Q: What does rev-vdW-DF2 give for the reaction Co(iPr-amd)2(g) + Si2Cl6(g) → CoSi2(s) + 6 C2H4(g) + 4 HCN(g) + 6 HCl(g) (iPr-amd: N,N'-diisopropylacetamidinate) (remark: this method missed its lab check, putting depositions too far uphill)?
A: The ΔE_rxn (electronic) is 14.66 eV, the free energy change of the reaction at 200 °C, 1 bar of each gas is 2.83 eV, the free energy change of the reaction at 300 °C, 1 bar of each gas is 0.69 eV and the free energy change of the reaction at 400 °C, 1 bar of each gas is -1.45 eV.

Task: estimate the rev-vdW-DF2 result for the reaction Ni(acac)2(g) + 13/11 SiH4(g) → Ni(s) + 13/11 SiH3OC(CH3)(CHC(CH3)(O))(g) + 4/11 CH3C(CH2)OH(g) + 13/11 C2H4(g) + 7/11 CO2(g) (acac: acetylacetonate) (remark: this method missed its lab check, putting depositions too far uphill).
Answer: ΔE_rxn (electronic) 0.20 eV, free energy change of the reaction at 200 °C, 1 bar of each gas -0.85 eV, free energy change of the reaction at 300 °C, 1 bar of each gas -1.06 eV and free energy change of the reaction at 400 °C, 1 bar of each gas -1.28 eV

Q: What does RPBE//rev-vdW-DF2 give for the reaction 2 Cu(P(CH3)3)(acac)(g) → Cu(s) + Cu(acac)2(g) + 2 P(CH3)3(g) (acac: acetylacetonate) (remark: this method missed its lab check, putting depositions too far uphill)?
A: The ΔE_rxn (electronic) is 0.63 eV, the free energy change of the reaction at 200 °C, 1 bar of each gas is 0.02 eV, the free energy change of the reaction at 300 °C, 1 bar of each gas is -0.09 eV and the free energy change of the reaction at 400 °C, 1 bar of each gas is -0.19 eV.

Q: What does RPBE//rev-vdW-DF2 give for the reaction Zr(CH3O)(MeCp)2(CH3)(g) + 2 SiH2Cl2(g) → ZrSi2(s) + MeCpH(g) + cyclo[C(CH2)CHCHCHCH](g) + 1/2 C2H4(g) + HCHO(g) + H2(g) + 4 HCl(g) (MeCpH: 1-methylcyclopentadiene) (remark: this method missed its lab check, putting depositions too far uphill)?
A: The ΔE_rxn (electronic) is 6.54 eV, the free energy change of the reaction at 200 °C, 1 bar of each gas is 2.54 eV, the free energy change of the reaction at 300 °C, 1 bar of each gas is 1.81 eV and the free energy change of the reaction at 400 °C, 1 bar of each gas is 1.07 eV.

Task: estimate the rev-vdW-DF2 result for the reaction 0.6071 Mo5Si3(s) + SiH3N(CH3)2(g) → 1.036 MoSi2(s) + 1/4 Si3N4(s) + 2 MoC(s) + 9/2 H2(g) (remark: not checked against measurements).
Answer: ΔE_rxn (electronic) -1.51 eV, free energy change of the reaction at 200 °C, 1 bar of each gas -3.78 eV, free energy change of the reaction at 300 °C, 1 bar of each gas -4.09 eV and free energy change of the reaction at 400 °C, 1 bar of each gas -4.43 eV

Task: estimate the optB88-vdW//rev-vdW-DF2 result for the reaction Ru(dmbd)(CO)3(g) + 2 CH3CH2OH(g) → Ru(s) + 2 CH3CHO(g) + 2 CH3CCH(g) + 3 HCHO(g) (dmbd: 2,3-dimethylbutadiene) (remark: this method missed its lab check, putting depositions too far uphill).
Answer: ΔE_rxn (electronic) 7.14 eV, free energy change of the reaction at 200 °C, 1 bar of each gas 3.45 eV, free energy change of the reaction at 300 °C, 1 bar of each gas 2.80 eV and free energy change of the reaction at 400 °C, 1 bar of each gas 2.16 eV

Q: What does rev-vdW-DF2 give for the reaction Ni(iPr-amd)2(g) + 3 Al(C2H5)3(g) → NiAl(s) + 2 Al(iPr-amd)(C2H5)2(g) + 5 C2H4(g) + 5/2 H2(g) (iPr-amd: N,N'-diisopropylacetamidinate) (remark: this method missed its lab check, putting depositions too far uphill)?
A: The ΔE_rxn (electronic) is -1.33 eV, the free energy change of the reaction at 200 °C, 1 bar of each gas is -5.29 eV, the free energy change of the reaction at 300 °C, 1 bar of each gas is -5.98 eV and the free energy change of the reaction at 400 °C, 1 bar of each gas is -6.66 eV.

Q: What does RPBE//rev-vdW-DF2 give for the reaction TiCl4(g) + 11/2 SiH4(g) → TiSi2(s) + 1/2 SiCl2(g) + 3 SiH3Cl(g) + 13/2 H2(g) (remark: this method missed its lab check, putting depositions too far uphill)?
A: The ΔE_rxn (electronic) is 1.01 eV, the free energy change of the reaction at 200 °C, 1 bar of each gas is -1.01 eV, the free energy change of the reaction at 300 °C, 1 bar of each gas is -1.39 eV and the free energy change of the reaction at 400 °C, 1 bar of each gas is -1.79 eV.

Q: What does RPBE//rev-vdW-DF2 give for the reaction 2 CoCp(CO)2(g) + 1/2 Si2Cl6(g) + 5/2 H2(g) → Co2Si(s) + 2 CpH(g) + 4 CO(g) + 3 HCl(g) (remark: this method missed its lab check, putting depositions too far uphill)?
A: The ΔE_rxn (electronic) is 3.78 eV, the free energy change of the reaction at 200 °C, 1 bar of each gas is 0.76 eV, the free energy change of the reaction at 300 °C, 1 bar of each gas is 0.16 eV and the free energy change of the reaction at 400 °C, 1 bar of each gas is -0.43 eV.

Task: estimate the RPBE//rev-vdW-DF2 result for the reaction Ru(tmm)(CO)3(g) + Al(CH3)3(g) → RuAl(s) + 2 CH3CCH(g) + 3 CO(g) + 3/2 H2(g) + CH4(g) (tmm: trimethylenemethane) (remark: this method missed its lab check, putting depositions too far uphill).
Answer: ΔE_rxn (electronic) 3.92 eV, free energy change of the reaction at 200 °C, 1 bar of each gas -0.10 eV, free energy change of the reaction at 300 °C, 1 bar of each gas -0.84 eV and free energy change of the reaction at 400 °C, 1 bar of each gas -1.56 eV

Q: What does optB88-vdW//rev-vdW-DF2 give for the reaction 3 Al(CH3CH(CH2)CH3)3(g) + Zr(N(CH3)2)3Cp(g) → ZrAl3(s) + 7/6 CH3CH(CH3)CH3(g) + 47/6 CH3C(CH2)CH3(g) + 3 CH3NCH2(g) + 5/3 CH3CCH(g) + 4 H2(g) (remark: this method missed its lab check, putting depositions too far uphill)?
A: The ΔE_rxn (electronic) is 11.38 eV, the free energy change of the reaction at 200 °C, 1 bar of each gas is 0.06 eV, the free energy change of the reaction at 300 °C, 1 bar of each gas is -1.98 eV and the free energy change of the reaction at 400 °C, 1 bar of each gas is -4.03 eV.

Q: What does optB88-vdW//rev-vdW-DF2 give for the reaction Ti(C6H6)2(g) + 3 AlH3(N(CH3)3)(g) → Al3Ti(s) + C6H6(g) + 3 N(CH3)3(g) + CH3CH2CH3(g) + 5/4 C2H4(g) + 1/2 CH4(g) (remark: this method missed its lab check, putting depositions too far uphill)?
A: The ΔE_rxn (electronic) is -2.94 eV, the free energy change of the reaction at 200 °C, 1 bar of each gas is -4.19 eV, the free energy change of the reaction at 300 °C, 1 bar of each gas is -4.57 eV and the free energy change of the reaction at 400 °C, 1 bar of each gas is -4.94 eV.

Task: estimate the optB88-vdW//rev-vdW-DF2 result for the reaction 13/3 Ni2Al3(s) + Ni(dmap)2(g) → 2/3 Al2O3(s) + 29/3 NiAl(s) + 2 AlN(s) + 4 C(s) + 6 CH4(g) (dmap: 1-dimethylamino-2-propoxide) (remark: this method missed its lab check, putting depositions too far uphill).
Answer: ΔE_rxn (electronic) -15.83 eV, free energy change of the reaction at 200 °C, 1 bar of each gas -19.67 eV, free energy change of the reaction at 300 °C, 1 bar of each gas -20.35 eV and free energy change of the reaction at 400 °C, 1 bar of each gas -21.01 eV

Task: estimate the RPBE//rev-vdW-DF2 result for the reaction Pt(CH3)3Cp(g) + 8 H2O(g) → Pt(s) + 8 CO(g) + 15 H2(g) (remark: this method missed its lab check, putting depositions too far uphill).
Answer: ΔE_rxn (electronic) 11.67 eV, free energy change of the reaction at 200 °C, 1 bar of each gas 0.13 eV, free energy change of the reaction at 300 °C, 1 bar of each gas -1.63 eV and free energy change of the reaction at 400 °C, 1 bar of each gas -3.41 eV

Q: What does RPBE//rev-vdW-DF2 give for the reaction Ni(acac)2(g) + SiH3N(CH3)2(g) → NiSi(s) + 2 Hacac(g) + CH3NCH2(g) + H2(g) (Hacac: acetylacetone (enol), acac: acetylacetonate) (remark: this method missed its lab check, putting depositions too far uphill)?
A: The ΔE_rxn (electronic) is -0.37 eV, the free energy change of the reaction at 200 °C, 1 bar of each gas is -1.90 eV, the free energy change of the reaction at 300 °C, 1 bar of each gas is -2.19 eV and the free energy change of the reaction at 400 °C, 1 bar of each gas is -2.47 eV.

Q: What does r2SCAN+rVV10//rev-vdW-DF2 give for the balanced reaction 4 IrF6 + 10 SiH4 → Ir4Si5 + 5 SiF4 + 18 H2 + 4 HF (solid Ir4Si5, all other species gaseous) (remark: this method missed its lab check, putting depositions too far uphill)?
A: The ΔE_rxn (electronic) is -58.52 eV, the free energy change of the reaction at 200 °C, 1 bar of each gas is -65.44 eV, the free energy change of the reaction at 300 °C, 1 bar of each gas is -66.82 eV and the free energy change of the reaction at 400 °C, 1 bar of each gas is -68.24 eV.

Q: What does RPBE//rev-vdW-DF2 give for the reaction of gaseous TiBr4 with 3 SiH3CH3(g) to give solid TiSi, 2 SiBr2(g), 3 H2(g) and 3 CH4(g) (remark: this method missed its lab check, putting depositions too far uphill)?
A: The ΔE_rxn (electronic) is 2.03 eV, the free energy change of the reaction at 200 °C, 1 bar of each gas is -0.23 eV, the free energy change of the reaction at 300 °C, 1 bar of each gas is -0.69 eV and the free energy change of the reaction at 400 °C, 1 bar of each gas is -1.15 eV.

Q: What does r2SCAN+rVV10//rev-vdW-DF2 give for the reaction Co(acac)2(g) + 6 O2(g) → Co(s) + 6 CO2(g) + 4 CO(g) + 7 H2(g) (acac: acetylacetonate) (remark: this method missed its lab check, putting depositions too far uphill)?
A: The ΔE_rxn (electronic) is -15.95 eV, the free energy change of the reaction at 200 °C, 1 bar of each gas is -23.70 eV, the free energy change of the reaction at 300 °C, 1 bar of each gas is -25.01 eV and the free energy change of the reaction at 400 °C, 1 bar of each gas is -26.33 eV.

Q: What does RPBE//rev-vdW-DF2 give for the reaction 2 Ru(Me-amd)2(CO)2(g) + 3 SiH4(g) → Ru2Si3(s) + 4 CH3NCCH2(g) + 4 HCN(g) + 4 CO(g) + 12 H2(g) (Me-amd: N,N'-dimethylacetamidinate) (remark: this method missed its lab check, putting depositions too far uphill)?
A: The ΔE_rxn (electronic) is 11.69 eV, the free energy change of the reaction at 200 °C, 1 bar of each gas is -3.18 eV, the free energy change of the reaction at 300 °C, 1 bar of each gas is -5.78 eV and the free energy change of the reaction at 400 °C, 1 bar of each gas is -8.41 eV.

Q: What does rev-vdW-DF2 give for the reaction 3/2 Pt(s) + O2(g) → 1/2 Pt3O4(s) (remark: not checked against measurements)?
A: The ΔE_rxn (electronic) is -1.89 eV, the free energy change of the reaction at 200 °C, 1 bar of each gas is -0.94 eV, the free energy change of the reaction at 300 °C, 1 bar of each gas is -0.76 eV and the free energy change of the reaction at 400 °C, 1 bar of each gas is -0.57 eV.

Task: estimate the rev-vdW-DF2 result for the reaction Ir(hfac)(CO)2(g) + 1/2 N2H4(g) → Ir(s) + 2 CF3CHO(g) + HCN(g) + 2 CO(g) (hfac: hexafluoroacetylacetonate) (remark: this method missed its lab check, putting depositions too far uphill).
Answer: ΔE_rxn (electronic) 3.20 eV, free energy change of the reaction at 200 °C, 1 bar of each gas 0.01 eV, free energy change of the reaction at 300 °C, 1 bar of each gas -0.58 eV and free energy change of the reaction at 400 °C, 1 bar of each gas -1.17 eV

Task: estimate the optB88-vdW//rev-vdW-DF2 result for the reaction MoCl4(g) + 10/3 SiH3N(CH3)2(g) → MoSi2(s) + 4/3 SiCl3N(CH3)2(g) + 2 CH3NCH2(g) + 6 H2(g) (remark: this method missed its lab check, putting depositions too far uphill).
Answer: ΔE_rxn (electronic) -1.36 eV, free energy change of the reaction at 200 °C, 1 bar of each gas -4.31 eV, free energy change of the reaction at 300 °C, 1 bar of each gas -4.82 eV and free energy change of the reaction at 400 °C, 1 bar of each gas -5.34 eV

Q: What does rev-vdW-DF2 give for the reaction 2 Co(s) + SiH(CH3)3(g) → Co2Si(s) + 1/2 C(s) + 5/2 CH4(g) (remark: not checked against measurements)?
A: The ΔE_rxn (electronic) is -1.73 eV, the free energy change of the reaction at 200 °C, 1 bar of each gas is -2.44 eV, the free energy change of the reaction at 300 °C, 1 bar of each gas is -2.58 eV and the free energy change of the reaction at 400 °C, 1 bar of each gas is -2.73 eV.

Task: estimate the rev-vdW-DF2 result for the reaction 2 Ta(CH3)3Cl2(g) + 13/4 [AlH(CH3)2]2(g) → Ta2Al(s) + 3/2 Al(CH3)3(g) + 4 Al(CH3)2Cl(g) + 13/2 CH4(g) (remark: this method missed its lab check, putting depositions too far uphill).
Answer: ΔE_rxn (electronic) -5.49 eV, free energy change of the reaction at 200 °C, 1 bar of each gas -9.33 eV, free energy change of the reaction at 300 °C, 1 bar of each gas -10.19 eV and free energy change of the reaction at 400 °C, 1 bar of each gas -11.01 eV